Formula	Case	Method	Remark	Result
amorphous In-Ga-Zn oxide (In:Ga:Zn = 4:1:1)	O atom (bonded to 2 In and 1 Ga; 3.55 Å from the defect) at an O vacancy (charge +2; the missing O was bonded to 2 In and 1 Ga; nearest metals In at 2.1 Å, In at 2.2 Å, Ga at 2.2 Å, In at 3.2 Å and In at 3.9 Å)	LAK on r2SCAN geometries	such values missed their lab check; a learned potential made the glass	C_Q(¹⁷O) 4.38 MHz
reaction SiH3Cl* → SiH3* + Cl* on Si-terminated NiSi2(111) precovered with 3.3 (EtCp) per nm²	periodic surface cell of 1.54 square nanometres	optB88-vdW//rev-vdW-DF2	not checked against measurements; the layer rearranges into a lower form than its reference; the layer has a lower arrangement that the search missed; the search may have missed a lower arrangement of the layer	surface reaction energy ΔE, each adsorbate in its own cell -0.03 eV
an O vacancy in amorphous In-Zn oxide (In:Zn = 1:1)	mean over samples, Fermi level at the conduction band minimum, against ½O2	HSE06 (relaxed in HSE06)	a learned potential made the glass; not checked against measurements	sum of the lowest formation energy and the long-range migration barrier, charge +2 2.83 eV
gaseous S2Cl2	name: disulfur dichloride	r2SCAN-D4//ωB97X-D3(BJ)	not checked against measurements	electron affinity (vertical) 0.65 eV; vertical detachment energy (VDE) of the anion 3.24 eV
gas-phase dissociative ionization e⁻ + SH(OiPr) → SH + OiPr⁺ (rearranged) + 2 e⁻	-	CCSD(T)//ωB97X-D3(BJ)	not checked against measurements	thermodynamic threshold energy at 0 K 8.28 eV
MoO<sub>2</sub>F<sub>2</sub> + AlH(CH<sub>3</sub>)<sub>2</sub> → MoH(O)<sub>2</sub>F + Al(CH<sub>3</sub>)<sub>2</sub>F ligand-exchange transition state in the gas phase	reaction step 2 of 2 on the singlet potential energy surface	ωB97X-D3(BJ)	-	Al–F separation for the bond created by the reaction 1.73 angstrom; Al-F MBO (bond formed on reaction) 0.78
Ni(acac)2/purge/SiH<sub>3</sub>N(CH<sub>3</sub>)<sub>2</sub>/purge thermal ALD cycle for NiSi on NiSi(111) (Ni/Si termination)	doses: 10 Pa for 2 s then 100 Pa for 10 s, with 5 s purges, acac: acetylacetonate	a mean-field microkinetic model on optB88-vdW//rev-vdW-DF2 (worse than guessing on published processes)	this model missed its lab check; growth from the precursor alone may be false; the model has no sink for the precursor's carbon, so any that stays limits growth; saturation is unsure, as dense layers rebuild the surface; no growth of NiSi, with solid SiO2 favoured; that may be false, as this functional puts deposition too far uphill; not yet steady	net Ni gain per ALD cycle at a substrate temperature of 100 °C 0.00 atoms/nm²; net Si gain per ALD cycle at a substrate temperature of 100 °C 0.0079 atoms/nm²
(43-72) twin boundary in hcp ruthenium	-	RPBE	the same calculation in r2SCAN missed its lab check	excess energy of the grain boundary per unit area 1.922 J/m²
N_O in amorphous In-Ga-Zn-O (In:Ga:Zn = 4:2:3)	mean over sites, E<sub>F</sub> = E<sub>c</sub>, versus ½N<sub>2</sub> and ½O<sub>2</sub>	r2SCAN	a learned potential made the glass; not checked against measurements, and a related check on crystals missed	E^f (q = +1) 5.35 eV; E^f (q = -1) 4.18 eV
a-In-Zn-O (cation ratio In:Zn = 1:2)	O atom (bonded to 3 In and 1 Zn; 3.15 Å from the defect) at interstitial H (charge +1; as a hydroxyl; nearest metals Zn at 2.3 Å, Zn at 2.4 Å, In at 2.4 Å, Zn at 2.4 Å and In at 2.8 Å)	r2SCAN	not checked against measurements; a learned potential made the glass; without the cell's charged background, about 0.2 eV higher per unit of positive charge; with the core hole its sign may differ	ΔE<sub>B</sub>(O 1s, initial state) with respect to the pristine-film O average 0.22 eV; initial-state chemical shift of the O 1s XPS binding energy from the same atom's defect-free value 0.23 eV
unsupported 4-cation-layer (111) slab cleaved from ferroelectric o-HfO<sub>2</sub> (Pca21)	polarization along c, per 45 Å² cell: 4 H<sub>2</sub>O on each side, 1 H⁺ removed from the positive side and added to the negative side	r2SCAN+rVV10	not checked against measurements	surface formation energy (mean of both faces, relative to the crystal and free H2O at 0 K) -0.29 J/m²; energy above the monoclinic bulk (space group P21/c), with H<sub>2</sub>O referenced to the free molecule at 0 K -57.9 meV per cation; polymorph energy of the bulk from which the slab was cut, measured from the monoclinic (P21/c) bulk 44.8 meV per cation; cumulative H<sub>2</sub>O adsorption energy per cell on the initially bare film (negative if energetically favoured) -11.303 eV
aqueous [RuO(HO2)(O2)(OH)(H2O)]	trigonal bipyramidal, triplet, ligand bound by 2 O, protonated at O; ligand, in any protonation state: peroxide	ωB97M-V/SMD//B3LYP-D4 with no outer waters	a ligand is largely a radical, so the oxidation state is only formal	lowest Wiberg bond order from Ru to the ligand's O 0.49; highest Wiberg bond order from Ru to the ligand's O 0.74; WBI(Ru–O<sub>oxo</sub>) 1.64; Ru–OH Wiberg bond index 0.74; ruthenium–water Wiberg bond order (WBO) 0.25